{"compound": "In4AsPSb2", "space_group": "Pm", "method": "PBEsol", "formation energy referenced to the P3m1 phases of In2AsSb and In2PSb [meV/atom]": -0.085}